Simulation summary

formula  functional  remark  result
In0.1875Ga0.8125As/Al0.9375Ga0.0625P heterojunction, (001) orientation, at the in-plane lattice constant of GaAs  HSE06 + SOC  -  conduction-band edge of the second layer above that of the first layer -0.111 eV; valence-band edge of the first layer above that of the second layer 0.947 eV; computed energy gap of the first layer 1.03 eV; computed energy gap of the second layer 1.87 eV
GaAs0.0625Sb0.9375/In0.75Ga0.25As heterojunction, (001) orientation, at the in-plane lattice constant of InP  HSE06 + SOC  -  conduction-band edge of the second layer above that of the first layer -0.958 eV; valence-band edge of the first layer above that of the second layer 0.719 eV; computed energy gap of the first layer 0.688 eV; computed energy gap of the second layer 0.448 eV
AgNbO3/CaSnO3 on LSAT(001)  a dielectric-dependent hybrid + SOC  this method failed a lab check: barrier for electrons  conduction-band edge of the second layer above that of the first layer 1.53 eV
PbTi0.25Ge0.75O3/NaSbO3 heterojunction, (001) orientation, at the in-plane lattice constant of SrTiO3  a dielectric-dependent hybrid + SOC  this method failed a lab check: barrier for electrons  conduction-band edge of the second layer above that of the first layer -1.06 eV
InAs0.8125Sb0.1875/In0.125Al0.875As0.4375Sb0.5625 heterojunction, (001) orientation, at the in-plane lattice constant of In0.75Al0.25As  HSE06 + SOC  -  conduction-band edge of the second layer above that of the first layer 1.13 eV; valence-band edge of the first layer above that of the second layer 0.262 eV; computed energy gap of the first layer 0.111 eV; computed energy gap of the second layer 1.51 eV
GaSb/In0.5625Al0.4375As heterojunction, (001) orientation, at the in-plane lattice constant of In0.5625Al0.4375As  HSE06 + SOC  -  conduction-band edge of the second layer above that of the first layer -0.462 eV; valence-band edge of the first layer above that of the second layer 1.09 eV; computed energy gap of the first layer 0.661 eV; computed energy gap of the second layer 1.29 eV
In0.5Ga0.5As0.9375P0.0625/In0.5Al0.5As0.75P0.25 heterojunction, (001) orientation, at the in-plane lattice constant of InP  HSE06 + SOC  -  conduction-band edge of the second layer above that of the first layer 0.584 eV; valence-band edge of the first layer above that of the second layer 0.307 eV; computed energy gap of the first layer 0.698 eV; computed energy gap of the second layer 1.59 eV
CdSe/MgTe heterojunction, (001) orientation, at the in-plane lattice constant of Zn0.625Cd0.375Te  HSE06 + SOC  -  conduction-band edge of the second layer above that of the first layer 1.83 eV; valence-band edge of the first layer above that of the second layer -0.0955 eV; computed energy gap of the first layer 1.29 eV; computed energy gap of the second layer 3.02 eV
Hg0.6875Cd0.3125Te/Hg0.5625Mg0.4375Te heterojunction, (001) orientation, at the in-plane lattice constant of CdTe  HSE06 + SOC  -  conduction-band edge of the second layer above that of the first layer 0.546 eV; valence-band edge of the first layer above that of the second layer 0.317 eV; computed energy gap of the first layer 0.105 eV; computed energy gap of the second layer 0.968 eV
In0.375Al0.625P0.9375Sb0.0625/ZnS0.25Te0.75 heterojunction, (110) orientation, at the in-plane lattice constant of In0.3125Ga0.6875As  HSE06 + SOC  this method failed a lab check: barrier for electrons  conduction-band edge of the second layer above that of the first layer 0.188 eV
NaTaO3/AgTaO3 on CaTiO3(001)  a dielectric-dependent hybrid + SOC  this method failed a lab check: barrier for electrons  conduction-band edge of the second layer above that of the first layer -0.317 eV
Al0.25Ga0.75As/In0.125Al0.375Ga0.5As heterojunction, (001) orientation, at the in-plane lattice constant of GaAs  HSE06 + SOC  -  conduction-band edge of the second layer above that of the first layer 0.0623 eV; valence-band edge of the first layer above that of the second layer -0.00459 eV; computed energy gap of the first layer 1.62 eV; computed energy gap of the second layer 1.68 eV
In0.125Ga0.875As0.8125P0.1875/AlP heterojunction, (001) orientation, at the in-plane lattice constant of GaAs  HSE06 + SOC  -  conduction-band edge of the second layer above that of the first layer -0.275 eV; valence-band edge of the first layer above that of the second layer 0.859 eV; computed energy gap of the first layer 1.30 eV; computed energy gap of the second layer 1.89 eV
InAs0.5P0.5/In0.3125Al0.6875As0.9375P0.0625 heterojunction, (001) orientation, at the in-plane lattice constant of InP  HSE06 + SOC  -  conduction-band edge of the second layer above that of the first layer 0.738 eV; valence-band edge of the first layer above that of the second layer 0.159 eV; computed energy gap of the first layer 0.834 eV; computed energy gap of the second layer 1.73 eV
PbTiO3/SrSnO3 heterojunction, (001) orientation, at the in-plane lattice constant of PrScO3  a dielectric-dependent hybrid + SOC  this method failed a lab check: barrier for electrons  conduction-band edge of the second layer above that of the first layer 0.247 eV
In0.375Ga0.625As0.0625Sb0.9375/In0.1875Al0.125Ga0.6875Sb heterojunction, (001) orientation, at the in-plane lattice constant of In0.125Al0.875Sb  HSE06 + SOC  -  conduction-band edge of the second layer above that of the first layer 0.220 eV; valence-band edge of the first layer above that of the second layer 0.0602 eV; computed energy gap of the first layer 0.246 eV; computed energy gap of the second layer 0.526 eV